According to r2SCAN meta-GGA, the (100) surface plane of Pd1 Sb3 Zr2 (No. 115) (a half-occupied layer of ZrSb2 termination above ZrPdSb) has a half the trace of the surface stress tensor (tensile positive) of 1.4 N/m.

According to r2SCAN meta-GGA, the (30-1) surface of Sc3ZrO6 (P21/m) (ending in O over 2 O, O and 2 O) has a half the trace of the surface stress tensor (tensile positive) of 2.4 N/m.

At the r2SCAN+rVV10 level, the (110) surface plane of Pb1 S4 Yb2 (No. 62) (S (out of Pb2S2) termination above Yb (out of YbS), a half-occupied layer of S, S (out of YbS), YbS, Pb2S (out of Pb2S2) and YbS) shows a half the trace of the surface stress tensor (tensile positive) of 0.5 N/m.

According to r2SCAN meta-GGA, the (100) surface plane of Hf1 Mg3 Sc4 (No. 123) (a half-occupied layer of Sc termination above Mg3Hf) has a half the trace of the surface stress tensor (tensile positive) of 1.3 N/m.

According to r2SCAN meta-GGA, the (100) surface plane of Co1 Pd8 (No. 139) (a half-occupied layer of CoPd2 termination above 3 Pd) has a half the trace of the surface stress tensor (tensile positive) of 1.8 N/m.

According to r2SCAN+rVV10, the (011) surface plane of Ba1 Mg2 Se3 (No. 71) (a half-occupied layer of Ba termination above Se) has a half the trace of the surface stress tensor (tensile positive) of 0.5 N/m.

At the r2SCAN meta-GGA level, the (210) surface of NbRuP (Pnma) (ending in P over Nb) shows a half the trace of the surface stress tensor (tensile positive) of 2.9 N/m.

At the r2SCAN meta-GGA level, the (100) surface plane of C1 Ga1 N5 Sr4 (No. 14) (N termination above C) shows a half the trace of the surface stress tensor (tensile positive) of -0.4 N/m.

According to r2SCAN meta-GGA, the (110) surface plane of Ba1 Pt1 Si1 (No. 198) (Ba termination above Ba1 Pt1 Si1) has a half the trace of the surface stress tensor (tensile positive) of 0.3 N/m.

According to r2SCAN meta-GGA, the (111) surface of antiperovskite Sc3InC (Pm-3m) (ending in half a plane of C over Sc3In) has a half the trace of the surface stress tensor (tensile positive) of -0.2 N/m.

According to r2SCAN meta-GGA, the (100) surface plane of Hf3 S8 Sn2 (No. 12) (Sn termination above 4 S) has a half the trace of the surface stress tensor (tensile positive) of 0.1 N/m.

According to r2SCAN+U, the (11-1) surface plane of KMnF4·H2O (No. 15) (H termination above K) has a half the trace of the surface stress tensor (tensile positive) of 0.4 N/m.

According to r2SCAN meta-GGA, the (100) surface of YbPdGa (Pnma) (ending in Yb over Ga) has a half the trace of the surface stress tensor (tensile positive) of 1.0 N/m.

At the r2SCAN+rVV10 level, the (001) surface plane of Pd1 Te2 Y6 (No. 62) (Te termination above Y and Y) shows a half the trace of the surface stress tensor (tensile positive) of 0.9 N/m.

According to r2SCAN meta-GGA, the (110) surface of V4SiSe4S4 (F-43m) (ending in half a plane of Se2S2 over V, V2SiSe2S2, V and Se2S2) has a half the trace of the surface stress tensor (tensile positive) of 0.6 N/m.

At the r2SCAN meta-GGA level, the (103) surface of Y4In2O (I4/mmm) (ending in half a plane of Y over In) shows a half the trace of the surface stress tensor (tensile positive) of 0.0 N/m.

According to r2SCAN+U, the (010) surface plane of Cu1 Mn1 O4 V1 (No. 63) (a half-occupied layer of O termination above Cu, V, 2 O, 2 Mn, 2 O, V, Cu and 4 O) has a half the trace of the surface stress tensor (tensile positive) of 1.9 N/m.

According to r2SCAN meta-GGA, the (101) surface plane of europium dicarbide (EuC2) (No. 139) (a half-occupied layer of C termination above a half-occupied layer of C and Eu) has a half the trace of the surface stress tensor (tensile positive) of -0.7 N/m.

According to r2SCAN+rVV10, the (321) surface plane of barium telluride (BaTe) (No. 221) (BaTe termination above BaTe) has a half the trace of the surface stress tensor (tensile positive) of 0.7 N/m.

At the r2SCAN meta-GGA level, the (110) surface plane of Ga1 Mn1 Rh2 (No. 225) (Ga1 Mn1 Rh2 termination above Ga1 Mn1 Rh2) shows a half the trace of the surface stress tensor (tensile positive) of 2.7 N/m.

At the r2SCAN meta-GGA level, the (010) surface of LuMoO4Br (P-1) (ending in OBr over LuO) shows a half the trace of the surface stress tensor (tensile positive) of 0.8 N/m.

According to r2SCAN meta-GGA, the (0001) surface of Zr5Pt3 (P63/mcm) (ending in half a plane of Zr over Zr3Pt3) has a half the trace of the surface stress tensor (tensile positive) of 1.8 N/m.

At the r2SCAN+rVV10 level, the (001) surface plane of potassium amide (KNH2) (No. 11) (2 H termination above N) shows a half the trace of the surface stress tensor (tensile positive) of 0.1 N/m.

According to r2SCAN+rVV10, the (100) surface plane of potassium tetrachloropalladate(II) (K2PdCl4) (No. 123) (a half-occupied layer of K termination above 2 Cl) has a half the trace of the surface stress tensor (tensile positive) of -0.1 N/m.

According to r2SCAN meta-GGA, the (001) surface of YRh4Si2 (Pnma) (ending in 2 Rh over Y) has a half the trace of the surface stress tensor (tensile positive) of 2.7 N/m.

At the r2SCAN meta-GGA level, the (11-1) surface of BeP2 (C2/c) (ending in Be3P3 over BeP5) shows a half the trace of the surface stress tensor (tensile positive) of 0.2 N/m.

According to r2SCAN meta-GGA, the (100) surface plane of Bi1 Nb1 Ti2 (No. 123) (a half-occupied layer of NbBi termination above 2 Ti) has a half the trace of the surface stress tensor (tensile positive) of 1.1 N/m.

According to r2SCAN meta-GGA, the (10-14) surface plane of Hf1 N2 Sc1 (No. 166) (Hf1 N2 Sc1 termination above Hf1 N2 Sc1) has a half the trace of the surface stress tensor (tensile positive) of 3.4 N/m.

According to r2SCAN meta-GGA, the (001) surface plane of cadmium silicon arsenide (CdSiAs2) (No. 115) (a half-occupied layer of Cd termination above As) has a half the trace of the surface stress tensor (tensile positive) of 0.0 N/m.

At the r2SCAN+rVV10 level, the (001) surface of BiCuS2 (Pnma) (ending in S over Cu) shows a half the trace of the surface stress tensor (tensile positive) of 0.0 N/m.

At the r2SCAN meta-GGA level, the (103) surface plane of tetragonal BaZn2As2 (Zn termination above As) shows a half the trace of the surface stress tensor (tensile positive) of 0.8 N/m.

According to r2SCAN meta-GGA, the (110) surface plane of rock-salt hafnium carbide (No. 225) (HfC termination above HfC) has a half the trace of the surface stress tensor (tensile positive) of 0.9 N/m.